Calculated properties

r²SCAN+rVV10 shifted to the HSE06 gap predicts that C7H14AgF3O3S4Si in P21 has a refractive index n_b at 589 nm of 1.72, a n(589 nm) at 27° from the a axis of 1.73 and a principal index of refraction at λ = 589 nm with vibration direction 29° from c of 1.76.
r²SCAN shifted to the HSE06 gap predicts that SrAsO3 in Cm has a principal index of refraction at λ = 589 nm with vibration direction 24° from c of 1.71, a n(589 nm) at 55° from the a axis of 1.81 and a refractive index n_b at 589 nm of 1.86.
r²SCAN+rVV10 shifted to the HSE06 gap predicts that α-UO2(OH)2 has an index of refraction for a-polarized light (589 nm) of 1.95, a refractive index n_b at 589 nm of 2.09 and a refractive index at 589 nm for light polarized along c of 1.91. In experiments on UO2(OH)2 (β, Pbca), the refractive index is 1.745 (at 589 nm, middle principal value) and the refractive index is 1.735 (at 589 nm, least principal value).
r²SCAN+rVV10 shifted to the HSE06 gap predicts that C4H9NO2S in P-1 has a principal index of refraction at λ = 589 nm with vibration direction 35° from c of 1.64, a refractive index at 589 nm in a direction 23° from the b axis of 1.68 and a n(589 nm) at 25° from the a axis of 1.78.
r²SCAN shifted to the HSE06 gap gives Ti3Au4Sn4 in I-42m a RI at 589 nm (polarization ⊥ c) of 3.47 and a refractive index at 589 nm for light polarized along c of 4.08.
r²SCAN+U shifted to the HSE06 gap predicts that Ca2NiTiO6 in R-3 has a RI at 589 nm (polarization ⊥ c) of 3.48 and a refractive index at 589 nm for light polarized along c of 3.32.
r²SCAN shifted to the HSE06 gap gives LiAg3Pt2O6 in C2/m a principal index of refraction at λ = 589 nm with vibration direction 8° from c of 2.81, a refractive index n for 589 nm light polarised nearly normal to the b–c plane of 2.88 and a refractive index n_b at 589 nm of 2.88.
r²SCAN+rVV10 shifted to the HSE06 gap predicts that KCu2TaSe4 in Ama2 has an index of refraction for a-polarized light (589 nm) of 2.67, a refractive index n_b at 589 nm of 2.68 and a refractive index at 589 nm for light polarized along c of 2.76.
r²SCAN+rVV10 shifted to the HSE06 gap gives C9H21Bi in Pc a refractive index n_b at 589 nm of 1.77, a n(589 nm) at 7° from the a axis of 1.79 and a refractive index (589 nm, nearly ⊥ ab plane) of 1.80.
r²SCAN shifted to the HSE06 gap predicts that KTlZrF6 in P-31c has a RI at 589 nm (polarization ⊥ c) of 1.55 and a refractive index at 589 nm for light polarized along c of 1.54.
r²SCAN+rVV10 shifted to the HSE06 gap gives Ni2Al2Se5 in P-3m1 a RI at 589 nm (polarization ⊥ c) of 3.54 and a refractive index at 589 nm for light polarized along c of 3.25.
r²SCAN+U shifted to the HSE06 gap predicts that CrV3O9 in C2/c has a refractive index n_b at 589 nm of 2.17, a principal index of refraction at λ = 589 nm with vibration direction 22° from c of 2.18 and a n(589 nm) at 58° from the a axis of 2.20.
r²SCAN shifted to the HSE06 gap gives Na2CaF4 in I41/amd a RI at 589 nm (polarization ⊥ c) of 1.40 and a refractive index at 589 nm for light polarized along c of 1.39.
r²SCAN+rVV10 shifted to the HSE06 gap gives Na2Pb2US6 in C2/m a refractive index at 589 nm normal to the ab plane of 2.54, an index of refraction for a-polarized light (589 nm) of 3.10 and a refractive index n_b at 589 nm of 3.12.
r²SCAN shifted to the HSE06 gap gives CaWON2 in Pmc21 an index of refraction for a-polarized light (589 nm) of 3.27, a refractive index n_b at 589 nm of 2.67 and a refractive index at 589 nm for light polarized along c of 2.72.
r²SCAN+rVV10 shifted to the HSE06 gap predicts that C10H10N2 in Fdd2 has an index of refraction for a-polarized light (589 nm) of 1.55, a refractive index n_b at 589 nm of 2.21 and a refractive index at 589 nm for light polarized along c of 1.90.